| Crystal | Symmetry | Theory | Result |
|---|---|---|---|
| Cs2NaVS4 | P21/m | r2SCAN+rVV10 | Cs 5p PDOS per atom integrated over occupied states 6.0; occupied Cs 5p band centre relative to the VBM -7.44 eV; V 3d PDOS per atom integrated over occupied states 3.7; occupied V 3d band centre relative to the VBM -2.18 eV; S 3p PDOS per atom integrated over occupied states 4.8; occupied S 3p band centre relative to the VBM -1.58 eV |
| tetragonal MnCoZnGa | #121 | DFT-r2SCAN | Ga 4s PDOS per atom integrated over occupied states 1.3; normalized first moment of the occupied Ga 4s projected density of states about EF -7.67 eV; Ga 4p PDOS per atom integrated over occupied states 3.0; normalized first moment of the occupied Ga 4p projected density of states about EF -3.97 eV |
| Ti2InC MAX phase | - | DFT-r2SCAN | C 2p PDOS per atom integrated over occupied states 3.4; normalized first moment of the occupied C 2p projected density of states about EF -3.49 eV |
| orthorhombic CsPbPO4 | #62 | DFT-r2SCAN | P 3p PDOS per atom integrated over occupied states 1.0; occupied P 3p band centre relative to the VBM -4.61 eV; O 2p PDOS per atom integrated over occupied states 5.0; occupied O 2p band centre relative to the VBM -2.40 eV |
| orthorhombic LaY3In4 | #51 | DFT-r2SCAN | La 5d PDOS per atom integrated over occupied states 2.4; normalized first moment of the occupied La 5d projected density of states about EF -1.90 eV; La 4f PDOS per atom integrated over occupied states 0.1; normalized first moment of the occupied La 4f projected density of states about EF -1.15 eV; Y 4d PDOS per atom integrated over occupied states 2.0; normalized first moment of the occupied Y 4d projected density of states about EF -1.88 eV |
| hexagonal CaY3 | #187 | DFT-r2SCAN | Y 4d PDOS per atom integrated over occupied states 2.1; normalized first moment of the occupied Y 4d projected density of states about EF -0.91 eV |
| CrRuIr2 | Pmm2 | DFT-r2SCAN | Cr 3d PDOS per atom integrated over occupied states 5.0; normalized first moment of the occupied Cr 3d projected density of states about EF -2.27 eV; Ru 4d PDOS per atom integrated over occupied states 7.2; normalized first moment of the occupied Ru 4d projected density of states about EF -3.38 eV; Ir 5d PDOS per atom integrated over occupied states 7.8; normalized first moment of the occupied Ir 5d projected density of states about EF -3.76 eV |
| SrPdSn2 | R-3m | DFT-r2SCAN | Pd 4d PDOS per atom integrated over occupied states 9.4; normalized first moment of the occupied Pd 4d projected density of states about EF -3.30 eV; Sn 5s PDOS per atom integrated over occupied states 1.5; normalized first moment of the occupied Sn 5s projected density of states about EF -7.37 eV; Sn 5p PDOS per atom integrated over occupied states 3.0; normalized first moment of the occupied Sn 5p projected density of states about EF -2.60 eV |
| Ti3MoMn | Cmcm | DFT-r2SCAN | Ti 3d PDOS per atom integrated over occupied states 2.9; normalized first moment of the occupied Ti 3d projected density of states about EF -1.45 eV; Mo 4d PDOS per atom integrated over occupied states 5.6; normalized first moment of the occupied Mo 4d projected density of states about EF -1.76 eV; Mn 3d PDOS per atom integrated over occupied states 5.6; normalized first moment of the occupied Mn 3d projected density of states about EF -2.97 eV |
| triclinic CsRbFe2Br8 | #2 | r2SCAN+U+rVV10 | Br 4p PDOS per atom integrated over occupied states 5.5; occupied Br 4p band centre relative to the VBM -1.24 eV |
| tetragonal Y2RuPd3Si4 | #115 | DFT-r2SCAN | Si 3p PDOS per atom integrated over occupied states 2.9; normalized first moment of the occupied Si 3p projected density of states about EF -3.83 eV |
| monoclinic La2Sc3Ga4 | #14 | DFT-r2SCAN | La 5d PDOS per atom integrated over occupied states 2.2; normalized first moment of the occupied La 5d projected density of states about EF -1.65 eV; La 4f PDOS per atom integrated over occupied states 0.1; normalized first moment of the occupied La 4f projected density of states about EF -0.94 eV; Sc 3d PDOS per atom integrated over occupied states 1.6; normalized first moment of the occupied Sc 3d projected density of states about EF -1.18 eV |
| Y2Ni3AlSi4 | P-4m2 | DFT-r2SCAN | Y 4d PDOS per atom integrated over occupied states 2.3; normalized first moment of the occupied Y 4d projected density of states about EF -3.05 eV; Ni 3d PDOS per atom integrated over occupied states 8.9; normalized first moment of the occupied Ni 3d projected density of states about EF -2.52 eV; Al 3p PDOS per atom integrated over occupied states 2.3; normalized first moment of the occupied Al 3p projected density of states about EF -4.73 eV |
| hexagonal La6RuBi2 | #189 | r2SCAN+rVV10 | La 5d PDOS per atom integrated over occupied states 2.2; normalized first moment of the occupied La 5d projected density of states about EF -1.62 eV; La 4f PDOS per atom integrated over occupied states 0.2; normalized first moment of the occupied La 4f projected density of states about EF -1.33 eV; Ru 4d PDOS per atom integrated over occupied states 7.4; normalized first moment of the occupied Ru 4d projected density of states about EF -1.96 eV |
| orthorhombic Ba2Au3Bi | #69 | DFT-r2SCAN | Ba 5p PDOS per atom integrated over occupied states 6.0; normalized first moment of the occupied Ba 5p projected density of states about EF -13.98 eV; Au 5d PDOS per atom integrated over occupied states 9.8; normalized first moment of the occupied Au 5d projected density of states about EF -4.30 eV; Bi 6s PDOS per atom integrated over occupied states 1.9; normalized first moment of the occupied Bi 6s projected density of states about EF -10.87 eV |
| Hf2Co2Zn3 | C2/m | DFT-r2SCAN | Hf 5d PDOS per atom integrated over occupied states 3.4; normalized first moment of the occupied Hf 5d projected density of states about EF -2.40 eV; Co 3d PDOS per atom integrated over occupied states 7.9; normalized first moment of the occupied Co 3d projected density of states about EF -2.24 eV; Zn 3d PDOS per atom integrated over occupied states 9.9; normalized first moment of the occupied Zn 3d projected density of states about EF -7.52 eV |